{"formula": "InAs", "case": "(110) film, about 9 Å thick, with Sb for the outermost As", "xc": "DFT-PBE", "ionization potential (IP) [eV]": 4.43}
{"formula": "cubic InN (110)", "case": "film thickness 10.7 Å", "xc": "DFT-PBE", "ionization potential (IP) [eV]": 5.20}
{"formula": "CdI2-type MgI2", "sg": "P-3m1", "case": "sheet, 2 layers", "xc": "rev-vdW-DF2", "ionization potential (IP) [eV]": 6.49}
{"formula": "B2NP", "sg": "R3m", "case": "(11-20) surface, 8.7 Å film", "xc": "DFT-PBEsol", "ionization potential (IP) [eV]": 4.81}
{"formula": "BaCl₂", "case": "film with its surfaces parallel to the (110) planes, approximately 10 Å thick, with Sr on the outermost Ba sites", "xc": "DFT-PBE", "ionization potential (IP) [eV]": 6.39}
{"formula": "CuPt-ordered InAlP2", "sg": "R3m", "case": "(11-20) surface, 8.1 Å film", "xc": "DFT-PBE", "ionization potential (IP) [eV]": 5.54}
{"formula": "Sc₂F₃Br₃", "case": "2D sheet", "xc": "HSE03", "remark": "doubtful", "ionization potential (IP) [eV]": 6.85}
{"formula": "SiC (11-20)", "sg": "P-6m2", "case": "film thickness 7.7 Å", "expt.": "SiC (phase not stated): ionisation energy = 6.5 eV (approximate value)", "xc": "DFT-PBE", "ionization potential (IP) [eV]": 5.24}
{"formula": "GaS", "sg": "R3m", "case": "sheet, 3 layers", "expt.": "GaS (P63/mmc): ionisation energy = 6.5 eV", "xc": "HSE06@PBE", "ionization potential (IP) [eV]": 6.24}
{"formula": "LaYGeI₂", "sg": "R3m", "case": "2D sheet, 2L", "xc": "hybrid DFT (HSE06)", "remark": "doubtful: the run may have ended in a false, metastable or unconverged electronic or spin state", "ionization potential (IP) [eV]": 5.13}
{"formula": "zinc-blende BAs (110)", "case": "film thickness 6.8 Å", "xc": "PBE+D3(BJ)", "ionization potential (IP) [eV]": 5.24}
{"formula": "MoSeTe", "sg": "P-3m1", "case": "2D sheet, 3L", "xc": "optB88-vdW", "remark": "doubtful", "ionization potential (IP) [eV]": 3.69}
{"formula": "NaCuO₂ (100)", "sg": "C2/m", "case": "film thickness 11.5 Å", "xc": "DFT-PBE", "ionization potential (IP) [eV]": 5.51}
{"formula": "MgCd₂Zn₃O₆ (10-10)", "sg": "P31m", "case": "film thickness 10.2 Å", "xc": "DFT-PBE", "ionization potential (IP) [eV]": 5.77}
{"formula": "In₂AlP₂Sb (100)", "sg": "Imm2", "case": "film thickness 6.3 Å", "xc": "DFT-PBEsol", "ionization potential (IP) [eV]": 4.92}
{"formula": "HfZrSeSO₄", "case": "2D sheet", "xc": "HSEsol", "remark": "doubtful", "ionization potential (IP) [eV]": 5.74}
{"formula": "β-NaFeO2-type MgSiN₂ (100)", "case": "film thickness 13.2 Å", "xc": "DFT (r2SCAN)", "ionization potential (IP) [eV]": 4.98}
{"formula": "stishovite (SiO₂)", "case": "(001) surface, film thickness 4.0 Å", "expt.": "SiO2 (amorphous): ionisation energy = 9.4 eV", "xc": "HSE06@PBE", "ionization potential (IP) [eV]": 8.31}
{"formula": "Sc5AlN6", "sg": "C2/m", "case": "(100) surface, 14.1 Å film", "xc": "DFT-PBE", "ionization potential (IP) [eV]": 3.15}
{"formula": "Al2AsP", "sg": "P3m1", "case": "(11-20) surface, 9.9 Å film", "xc": "HSE06@PBE", "ionization potential (IP) [eV]": 5.97}
{"formula": "Al₃As₂Bi (100)", "sg": "I-4m2", "case": "film thickness 10.4 Å", "xc": "DFT-PBE", "ionization potential (IP) [eV]": 4.53}
{"formula": "ZrSnS₄", "case": "film with its surfaces parallel to the (110) planes, ~8 Å thick ({100} of the parent cubic lattice), outermost S replaced by Se", "xc": "DFT-PBE", "ionization potential (IP) [eV]": 5.84}
{"formula": "Ga2TeSe", "sg": "R3m", "case": "sheet, 1 layer", "xc": "PBE+D3(BJ)", "remark": "doubtful", "ionization potential (IP) [eV]": 5.44}
{"formula": "InGaAlP₃ (11-20)", "sg": "P3m1", "case": "film thickness 8.0 Å", "xc": "DFT-PBE", "ionization potential (IP) [eV]": 5.48}